First-principles data

Q: What does HSE06@PBE give for a sheet of molybdenum ditelluride (MoTe₂) (bilayer, 0° twist, Te atop Te)?
A: The calculated energy band gap is 1.49 eV.

Q: What does PW91 give for Li₄TiS₄ in I4̄2m, no. 121?
A: The calculated energy band gap is 2.44 eV.